First-principles data

With vdW-DF-C09, we obtain for a freestanding sheet of alpha-PtO₂ in P3̄m1 (3-layer) a directional harmonic mean hole mass ⟨1/m_h*⟩⁻¹ of 1.788 mₑ.
With PBE, we obtain for CoNi₃Si₈ in Pm3̄m a cell parameter a of 5.404 Å.
With PET-OMat-S (machine-learned potential), we obtain for AlIn3P4 in P-43m a bulk elastic modulus of 65 GPa.
With PBE, we obtain for the (111) PdCd₃ surface in Pm3̄m (4.8 Å thick film) (remark: doubtful: it includes the strain energy of another functional's geometry) a surface energy of 0.48 J m-2.
Calculations on In₃Sb₃SeTe₂S₆ in Cm with PBE (remark: doubtful: it includes the strain energy of another functional's geometry) yield a ΔH_f of -0.31 eV per atom.
Calculations on C substituting for N (next to 1 Si) in ZnSiN2 in R3m (1 in 14) with PBE yield a substitution energy E_sub of 3.18 eV.
Calculations on a neutral Zn vacancy in ScTaReZn in F-43m (32-atom cell, from the pure elements) with MACE-MPA-0 (machine-learned potential) yield a ΔE_f of 1.49 eV.
With LDA, we obtain for the (110) surface of ScInN2 in P4/mmm (11.4 Å film) (remark: doubtful: it includes the strain energy of another functional's geometry) a surface energy of 1.20 J m-2.
With r2SCAN+D3(BJ), we obtain for a freestanding sheet of 1T-SnSe₂ in P3̄m1 (1-layer) a valence band maximum below the vacuum level of 6.29 eV.
With PBEsol, we obtain for a neutral cobalt vacancy defect (VCo) in Li₂Co₃NbO₈ in R3̄m (calculated in a cell of 28 atoms) a mean outward relaxation of the nearest neighbours around the defect of 0.156 Å and a maximum host-atom displacement of 0.309 Å.
Calculations on the (110) Be₂MnCo surface in Fm3̄m (7.4 Å thick film) with PBEsol yield an average nearest-neighbor distance ⟨d_NN⟩ of 2.268 Å, a slab thickness between the outermost nuclei of 6.019 Å and a minimum interatomic distance of 2.252 Å.
Calculations on a neutral tantalum vacancy defect (VTa) in TaAl in P4/mmm (in the tantalum-rich limit, using a cell of 32 atoms) with SevenNet-l3i5 (machine-learned potential) yield a ΔE_f of 1.76 eV.
Calculations on the (010) NbMn surface in Cmmm (6.7 Å thick film) with PET-OMat-S (machine-learned potential) yield a surface energy of 1.79 J m-2.
With PBE, we obtain for neutral cadmium on the magnesium site (CdMg) in MgCdTe₂ in P3m1 (pure-element reservoirs, 36-atom supercell) (remark: doubtful: it includes the strain energy of another functional's geometry) a ΔE_f of 0.91 eV.
Calculations on a neutral nitrogen vacancy defect (VN) (site 2 of 8) in GeSi₅N₈ in Pm (pure-element reservoirs, 28-atom supercell) with SevenNet-0 (machine-learned potential) yield a ΔE_f of 5.32 eV.
With PW91, we obtain for the (110) surface of BNbO4 in I41/amd (8.9 Å film) a conduction band minimum below the vacuum level of 5.27 eV.